DFT results

Compound; Space group; Case; Functional; Remark; Electronic DOS in a window of about ±0.2 eV centered on the Fermi energy [states/eV per atom]
TiTaGe₂Si₂ (110); F222, orthorhombic; d_slab = 6.3 Å; r2SCAN; -; 0.510
Ag₂CuAl₂ intermetallic; -; film with its surfaces parallel to the (001) planes, t_film ≈ 9 Å, surface ∥ parent {110}_tet, Pt replacing the outermost Ag; PBE; -; 0.412
TiAl; P-6m2; (11-20) surface, 7.1 Å film; PBE; -; 0.887
TaWMo; Fmm2; (100) surface, 6.4 Å film; PBEsol; -; 1.340
half-Heusler LuPtBi; F-43m; -; PBE; doubtful; 0.050
TiVW₂N₂ (titanium vanadium tungsten nitride); Imm2, orthorhombic; (100) facet, d_slab = 8.4 Å; r2SCAN+rVV10; -; 0.620
VSiC2; P3m1; (11-20) surface, 4.7 Å film; LDA; -; 0.402
Mg₂Zn intermetallic; -; film with its surfaces parallel to the (001) planes, ~14 Å thick, outermost Mg replaced by Cd; PBEsol; doubtful; 0.341